{"formula": "1-dimethylamino-2-methyl-2-propanol adsorbed on bare Cu(111)", "case": "molecular adsorbate, areal density 1.14 nm⁻²", "xc": "r2SCAN+rVV10", "remark": "this method missed its lab check", "energy of adsorption, negative when adsorption is favorable [eV]": -1.06}
{"formula": "an adatom of Au on free-standing monolayer 1T-HfS2", "xc": "rev-vdW-DF2", "most stable charge state for EF at midgap [e]": 1}
{"formula": "α-cristobalite SiO₂(101) with 4.9 × 10¹⁴ F atoms per cm²", "case": "ligand transfer F* + Hacac → acac* + HF, which hands acac to a top Si atom (originally bonded to 3 O and 1 F), A = 1.63 nm² per surface cell", "xc": "RPBE//r2SCAN+rVV10", "remark": "r2SCAN+rVV10 missed its lab check on barriers", "ΔE‡ relative to the adsorbed state [eV]": 1.37, "relative energy of the transition state, with the separated reactants as zero [eV]": 1.58, "energy barrier of the back reaction from the adsorbed products [eV]": 0.51}
{"formula": "the reaction CH3C(C)CH* → CH3CC* + CH* on Al-terminated Al3Ti(110)", "xc": "optB88-vdW//rev-vdW-DF2", "remark": "the same calculation in rev-vdW-DF2 missed its lab check", "transition-state energy relative to the adsorbed reactant [eV]": 1.36}
{"formula": "glassy Ga₂O₃", "case": "O atom (bonded to 3 Ga; 3.83 Å from the defect) at interstitial H (charge +1; as a hydroxyl; nearest metals Ga at 2.3 Å, Ga at 2.4 Å, Ga at 2.4 Å, Ga at 2.8 Å and Ga at 3.0 Å)", "xc": "LAK on r2SCAN geometries", "remark": "such values missed their lab check; a learned potential made the glass", "NQCC C_Q for ¹⁷O [MHz]": 4.94}
{"formula": "D022 Al3Hf(112) roughened by a half-monolayer strip of its own atoms between two straight steps", "case": "terrace width of about 11.1 Å, 116 Å² surface unit cell", "xc": "DFT-r2SCAN", "remark": "not checked against measurements", "fraction of reflected electrons with conserved in-plane wavevector": 0.32, "probability of electron reflection into another band": 0.31}
{"formula": "aluminum nitride", "case": "H at an interstitial site adjacent to an Al vacancy, charge +1, spin 3/2, about Cs symmetry, nucleus: Al with 4 N at 1.87 to 1.88 Å, 1.88 Å from the atom with the most spin, mean of 2 alike, the higher in isotropic coupling's size of 2 such", "xc": "r2SCAN on HSE06 geometries", "remark": "a state with opposed spins is lower; the ground state is unsure; the isotropic part lacks core polarization", "isotropic hyperfine parameter a for ²⁷Al [MHz]": -9.80, "²⁷Al dipolar hyperfine coupling b (A∥ = a_iso + 2b) [MHz]": 0.29}
{"formula": "splitting of surface-bound HCOOH into surface-bound HCOO and H on the ruthenium (0001) surface already carrying 1.3 ethylcyclopentadienyl ligands per square nanometer", "case": "lateral cell area: 1.59 nm²", "xc": "harmonic transition-state theory on optB88-vdW//rev-vdW-DF2", "remark": "the same calculation in rev-vdW-DF2 missed its lab check on clean surfaces' barriers", "200 °C forward rate constant, log10(k/s⁻¹)": 12.5, "300 °C forward rate constant, log10(k/s⁻¹)": 12.6, "400 °C forward rate constant, log10(k/s⁻¹)": 12.7, "log10 of the reverse rate coefficient in s⁻¹ per surface site at 300 °C, for unit coverages of the reacting species": 2.3}